First-principles data

At the DFT (r2SCAN) level, an O atom (bonded to 4 Zn; 3.52 Å from the defect) at an O vacancy holding two H (charge 0; as two H on metals; the missing O was bonded to 1 In and 3 Zn; nearest metals Zn at 1.9 Å, In at 2.0 Å, Zn at 2.1 Å, Zn at 2.9 Å and Zn at 3.1 Å) in amorphous InGaZnO4 with a low mass density of 4.75 g cm⁻³ (remark: such values missed their lab check; a learned potential made the glass) shows a ¹⁷O NMR quadrupolar coupling parameter C_Q of -3.17 MHz and a quadrupolar asymmetry of 0.34.

According to hybrid DFT (HSE06), migration of the Ar interstitial in monoclinic hafnium oxide (path: the lowest for long-range travel within one plane, charge 0) (remark: not checked against measurements) has a lowest principal value of the elastic dipole difference, saddle point minus orientation-averaged ground state (positive = expansive) of -1.8 eV, a second-largest eigenvalue of the migration dipole tensor P_sad − ⟨Pgs⟩, ground state averaged over its orientations, positive sign for dilation of 14.7 eV and a maximum eigenvalue of the elastic dipole difference P_saddle − ⟨Pgs⟩, with ⟨ ⟩ the average over orientations (positive = expansive) of 27.5 eV.

According to ωB97M(2)//PBE0-D3(BJ), the gas-phase reaction SiCl(CH3)3 → SiCl(CH2)(CH3)2 + H (remark: not checked against measurements) has a reaction enthalpy ΔrH at T = 298 K of 428.8 kJ/mol.

According to transition-state theory with Eckart tunneling on r2SCAN-D4//ωB97X-D3(BJ), the gas-phase reaction HfCpCl3 + Si(OH)(CH3)(OSiH3)2 → Hf(OSi(CH3)(OSiH3)2)CpCl2 + HCl (second reactant: a molecular model of a silanol beside a methyl; surface modeled: a low-k organosilicate) (remark: not checked against measurements; overstated, as the saddle lies below the reactants) has a log10 of the bimolecular rate constant in cm³/(molecule·s) at 100 °C (high-pressure limit) of -16.9, a log10 of the bimolecular rate constant in cm³/(molecule·s) at 200 °C (high-pressure limit) of -17.2, a log10 of the bimolecular rate constant in cm³/(molecule·s) at 300 °C (high-pressure limit) of -17.3 and a log10 of the bimolecular rate constant in cm³/(molecule·s) at 400 °C (high-pressure limit) of -17.3.

At the transition-state theory on r2SCAN+rVV10 level, the reaction O-H* + AlCl3 → O-AlCl2* + HCl (first ligand exchange) on Si(100)-2×1 saturated with coadsorbed OH and H (one pair per dimer, all OH on one side of the row) (1.18 nm² supercell) (remark: this method missed its lab check on barriers) shows a lg(k/s⁻¹) for passage over the barrier from the adsorbed state at 100 °C of 0.7, a lg(k/s⁻¹) for passage over the barrier from the adsorbed state at 200 °C of 3.2, a lg(k/s⁻¹) for passage over the barrier from the adsorbed state at 300 °C of 4.9 and a lg(k/s⁻¹) for passage over the barrier from the adsorbed state at 400 °C of 6.0.

According to RPBE//r2SCAN+rVV10, the reaction O-Hf(OMe)3* → O-HfH(OMe)2* + H2C=O (β-hydride elimination; following O-H* + Hf(OMe)4 → O-Hf(OMe)3* + MeOH; the grafted Hf is bonded to one O and one OH of the surface) on α-cristobalite SiO2(101) with 4.9 single silanols per nm² (1.63 nm² cell) (remark: not checked against measurements) has a reaction energy with products at infinite separation of 2.62 eV, a ΔE_rxn (adsorbed products, before desorption) of 2.39 eV and a product desorption energy of 0.23 eV.

At the DFT (PBEsol) level, KGa (Pnma, No. 62) (r²SCAN geometry, b < c < a setting) shows a ballistic conductance per unit area across the (001) plane of 0.0579 ×10¹⁵ S/m², a ballistic conductance per unit area across the (100) plane of 0.0516 ×10¹⁵ S/m², a ballistic conductance per unit area across the (010) plane of 0.273 ×10¹⁵ S/m², a ballistic conductance per unit area across the (110) plane of 0.251 ×10¹⁵ S/m², a ballistic conductance per unit area across the (101) plane of 0.0586 ×10¹⁵ S/m² and a ballistic conductance per unit area across the (011) plane of 0.226 ×10¹⁵ S/m².

At the HSE06 on r2SCAN geometries level, a Ga atom (neighbours O at 1.93, 1.95, 1.98 and 2.02 Å; H at 1.56 Å; nearest metal Ga at 3.01 Å; 1.56 Å from the defect) at interstitial H (charge -1; as H on metal; nearest metals Ga at 1.6 Å, Zn at 2.5 Å, Ga at 2.7 Å, In at 2.9 Å and In at 3.3 Å) in amorphous phase of In-Ga-Zn-O with 1:4:1 cation stoichiometry (remark: such values missed their lab check; a learned potential made the glass; usually not the lowest form at this charge) shows a ⁷¹Ga quadrupolar coupling constant C_Q of -23.1 MHz and a quadrupolar asymmetry of 0.56.

According to rev-vdW-DF2, NO adsorbed on Al-terminated γ-TiAl(110) has a zero-point energy change on adsorption (ΔZPE) of 0.05 eV, a net Bader charge of the adsorbate of -2.10 e, a ΔΦ upon adsorption (1 adsorbate per 1.37 nm²) of -0.03 eV and a largest harmonic frequency of the adsorbed species of 801 1/cm.

According to rev-vdW-DF2, subsurface interstitial S under the Ir(111) surface (1.7 S atoms/nm², most stable site up to 2.15 Å deep) (remark: this method missed its lab check on pure metals; metastable, as a structure with a displaced host atom lies lower) has an E_abs (S reference: H2S(g) − H2(g), exothermic if < 0) of 1.91 eV and an energy relative to adsorbed S of 4.28 eV.

According to r2SCAN-D4//ωB97X-D3(BJ), the gas-phase dissociation Ti(SiCl3)Cl3 → TiCl3 + SiCl3 (remark: not checked against measurements) has a bond cleavage energy at 0 K of 1.79 eV.

According to hybrid DFT (HSE06), interstitial F in MgO (Fm-3m) (with the pure elements as reservoirs) (remark: a lower state may be missing; the guest may have taken a host atom's site; not checked against measurements) has a defect formation energy of the +1 charge state for EF at the valence band edge of -1.18 eV.